transition-state theory on rev-vdW-DF2//r2SCAN+rVV10 gives H2O adsorbed on a full inhibitor layer of benzotriazole (bound by benzotriazole + OH* → C6H4N3* + H2O; 4.2 per nm²) on amorphous HfO2 with 6.7 OH per 100 Å² of surface (1.19 nm² cell, gas at 10 Pa) (remark: r2SCAN+rVV10 missed its lab check on layers' densities and losses; one patch of a glass that a learned potential made) a log10 of the equilibrium fractional coverage by the intact molecule, ignoring reactions (250 °C) of -3.9.